First-principles data

Within DFT (LDA), a film with its surfaces parallel to the (0001) planes of Si3N4 (approximately 7 Å thick, with Sb on the outermost N sites) is found to have a mean distance to the nearest neighbour of 1.784 Å, a height between the outermost atoms of 8.553 Å and a distance from a replaced site to the nearest atom of the rest of the film of 2.882 Å.
Within DFT-PBEsol, the (0001) hcp Mg surface (15.4 Å slab) is found to have a mean distance to the nearest neighbour of 3.174 Å, a distance between the film's outermost nuclei of 13.02 Å and a shortest distance between two atoms of 3.165 Å.
Within DFT-PBEsol, the (001) Au surface (10.2 Å slab) is found to have a mean distance to the nearest neighbour of 2.864 Å, a distance between the film's outermost nuclei of 8.089 Å and a shortest distance between two atoms of 2.859 Å.
Within DFT-PBEsol, a film with its surfaces parallel to the (111) planes of Co (approximately 8 Å thick, with Pd on the outermost Co sites) is found to have a mean distance to the nearest neighbour of 2.419 Å, a height between the outermost atoms of 6.411 Å and a distance from a replaced site to the nearest atom of the rest of the film of 2.652 Å.
A 2D slab of tetragonal Pb3SnO4 (I4mm) (2L) was studied in rVV10, where its mean distance to the nearest neighbour equals 2.294 Å, its height between the outermost atoms equals 7.578 Å and its mean spacing of the layers equals 5.105 Å.
The (11-20) surface of PbCdSeTe (R3m) (4.4 Å film) was studied in DFT-PBE, where its mean distance to the nearest neighbour equals 2.706 Å, its distance between the film's outermost nuclei equals 2.776 Å and its shortest distance between two atoms equals 2.602 Å.
the (100) orthorhombic CoRu3 surface (Imm2) (5.3 Å slab) was studied in DFT-PBEsol, where its mean distance to the nearest neighbour equals 2.458 Å, its distance between the film's outermost nuclei equals 3.786 Å and its shortest distance between two atoms equals 2.440 Å.
Within PBE+D3(BJ), a 2D slab of rhombohedral BiSbSe2Te (R3m) (3L) is found to have a mean distance to the nearest neighbour of 2.903 Å, a height between the outermost atoms of 26.49 Å and a mean spacing of the layers of 9.631 Å.